Calculated properties

With hybrid DFT (HSE06), we obtain for a vacancy of O in cubic Y2O3 [Ia-3] (charge -1, spin 1/2, about C1 symmetry, nucleus: Y with 5 O at 2.25 to 2.37 Å, with the most spin) a net spin on the atom (in its Voronoi cell) of 0.263 electrons, a net s spin on the atom (in its PAW sphere) of 0.007 electrons, a net p spin on the atom (in its PAW sphere) of 0.040 electrons, a net d spin on the atom (in its PAW sphere) of 0.122 electrons and a net f spin on the atom (in its PAW sphere) of 0.002 electrons.
Calculations on the gas-phase dissociative ionization e⁻ + Rh(MeCp)(C4H6) → Rh(C4H6) + MeCp⁺ + 2 e⁻ (ligand: butadiene) with ωB97M-V//ωB97X-D3(BJ) (remark: not checked against measurements; a ground state's spin is unsure) yield a thermochemical threshold energy at 0 K of 12.23 eV.
Calculations on interstitial Si in Hf2Si [I4/mcm] with r²SCAN + defect scattering theory (remark: not checked against measurements; another form has nearly the same energy) yield a residual resistivity in the dilute limit (averaged over directions) of 36.2 μΩ cm per at.%, a residual resistivity in the dilute limit (along a) of 43.8 μΩ cm per at.% and a residual resistivity in the dilute limit (along c) of 21.0 μΩ cm per at.%.
With ωB97M-V//ωB97X-D3(BJ), we obtain for the gas-phase dissociation Ru(allyl)I(CO)3⁺ → RuI(CO)3 + allyl⁺ (remark: not checked against measurements) a dissociation energy at 0 K of 2.59 eV.
Calculations on interstitial Mo (Mo$_{\mathrm{i}}$) in anosovite-type N$_5$Ta$_3$ with r²SCAN with HSE06 band edges (remark: a lower state may be missing; a further charge may be stable) yield a highest stable charge of 6 e and a lowest stable charge of 0.00 e.
Calculations on Al(C2H5)2Br adsorbed on Al-terminated γ-TiAl(110) with r²SCAN+rVV10//rev-vdW-DF2 (remark: the same calculation in rev-vdW-DF2 missed its lab check; some starts fell apart, so it may be short-lived; the slab's lower magnetic state isn't used) yield an adsorption energy (negative if bound) of -1.69 eV and a formation energy (against Al(s), HBr(g), CH4(g) and H2(g)) of 0.31 eV.
With r²SCAN-D4//ωB97X-D3(BJ), we obtain for the gas-phase dissociative ionization e⁻ + InMe(iBu) → InMe⁺ + iBu + 2 e⁻ (remark: not checked against measurements) a thermochemical threshold energy at 0 K of 8.18 eV.
With DFT (r2SCAN), we obtain for the N-S pair (interstitial N and S off-centre on a vacant Al site) in Al [Fm-3m] (supercell with 108 lattice sites) (remark: not checked against measurements; may include binding to the vacancy beside S) a binding energy (of the most stable configuration found, positive if they attract) of 0.475 eV.
With r²SCAN ΔSCF on r²SCAN+rVV10 geometries, we obtain for a Hf atom (in C9H24HfN3; bonded to 3 N, and to Si of the surface) of the adsorbed product of the step Hf(NEtMe)4 → Hf(NEtMe)3* + NEtMe* on bare Si(100), with buckled dimers (p(2×2)) (coverage 0.85 per nm²) (remark: not checked against measurements; the product may have lower forms; less sure for a transition metal in a compound) an initial-state part of the Hf 4f7/2 shift (relative to Hf bonded to 4 N in gaseous Hf(NEtMe)4) of 2.65 eV.
Calculations on an isolated pair of neutral Ne and Sn atoms (lowest electronic state found, classical scattering by the repulsive part of the potential, by centre-of-mass energy) with scalar-relativistic ωB97M-V (remark: not checked against measurements) yield a momentum-transfer cross section (at 100 eV) of 3.46 Å², a momentum-transfer cross section (at 300 eV) of 2.07 Å², a momentum-transfer cross section (at 1000 eV) of 1.01 Å² and a momentum-transfer cross section (at 3000 eV) of 0.472 Å².
Calculations on substitutional V on the W site in freestanding monolayer 2H-WTe$_2$ with hybrid DFT (HSE06) (remark: a hybrid suits the metal reservoir poorly; not checked against measurements) yield a formation energy when neutral (from bcc V and bcc W) of -0.59 eV.
Calculations on interstitial Mg (Mg$_{\mathrm{i}}$) in rutile O$_2$Ti [P4$_2$/mnm] (using elemental reference phases for the atomic chemical potentials) with hybrid DFT (HSE06) (remark: a lower state may be missing; not checked against measurements) yield a formation energy with Fermi level in mid gap of -3.83 eV, a most stable charge with Fermi level in mid gap of 2 e, a formation energy with Fermi level at valence band top (charge +2) of -7.24 eV and a formation energy with Fermi level at valence band top (charge +1) of -3.96 eV.
Calculations on gaseous RuI(CO)2 (name: dicarbonyliodoruthenium) with ωB97X-D3(BJ) yield a Hirshfeld spin population on each carbonyl ligand of 0.00.
Calculations on a Ga atom (bonded to 5 O at 1.86 to 2.05 Å) in amorphous mixed oxide of indium, gallium and zinc in the atomic proportions 3:1:1 (quenched, defect-free, sample ID 2) with LAK on r²SCAN geometries (remark: such values missed their lab check; a learned potential made the glass; the sign means little, as η is near 1) yield a quadrupole coupling C_Q of ⁷¹Ga of 7.6 MHz.
Calculations on the complex formed by interstitial H and interstitial F (H$_{\mathrm{i}}$–F$_{\mathrm{i}}$) in GaInO$_4$Zn [P2/m] (Ga and Zn ordered in rows, charge +1, spin 1/2, about C1 symmetry, nucleus: Zn with 4 O at 1.96 to 2.02 Å, 2.02 Å from the atom with the most spin) with r²SCAN on HSE06 geometries (remark: a lower, rearranged state exists) yield a quadrupole coupling eQVzz/h of ⁶⁷Zn of 13.4 MHz and a net spin on the atom (in its Voronoi cell) of 0.008 electrons.
Calculations on wurtzite Al0.67Sc0.33N with Lu on 8.33% of the cation sites (stress-free, one quasi-random Al28Sc16Lu4N48 cell) with DFT (PBEsol) yield a static permittivity perpendicular to c (at fixed strain) of 10.38 and a static permittivity along c (at fixed strain) of 14.79.